DFT results

1. hydrogen-terminated Si(001)-2×1 surface, reaction GeH3SiH3(g) + H* → SiH3* + GeH4(g) (exchange with a surface group; the molecule's Si atom gives one of its own H atoms to the leaving group, and takes the surface's) at a surface Si atom, calculated in a cell of 2.36 square nanometers: transition-state theory on HSE06-D3(BJ)//r²SCAN+rVV10 (remark: not checked against measurements; a lower path may exist) log10(k/s⁻¹) from the adsorbed state at 800 °C 3.5, log10(k/s⁻¹) from the adsorbed state at 1000 °C 5.0
2. RhAl(110)/Pca2_1-ZrO₂(001)/RhAl(110) heterostructure under short-circuit boundary conditions, 8 cation planes thick, CsCl-type RhAl strained to fit the film, abrupt single-domain model, polarization counted from cubic fluorite, polarized from bottom to top, with one O moved from the film's outermost layer into the electrode at the top interface, one per 80 Å², neutral cell: r²SCAN+rVV10 (remark: not checked against measurements; an electrode reconstructed; the defect may be spread over several sites) Bader electron transfer from the defect to the bottom electrode atoms -0.21, electrons transferred from defect to top-electrode atoms (Bader) -0.47, net Bader charge of the moved O -1.49 e, distance of the displaced O past the first metallic plane of the electrode 1.11 Å
3. reactant-side complex (gas-phase ligand exchange, InH(CH₃)₂ + BH₃ → InH₂(CH₃) + BH₂CH₃), multiplicity: singlet: PW6B95-D3(BJ)//ωB97X-D3(BJ) (remark: not checked against measurements) 298 K enthalpy referenced to the isolated reactants -149.9 kJ mol⁻¹
4. substitutional germanium on an tantalum site in a-TaB₂, averaged over sites: PBEsol on r²SCAN geometries (remark: not checked against measurements; a learned potential made the glass) substitution energy with bulk Ge and bulk Ta as reference states 3.67 eV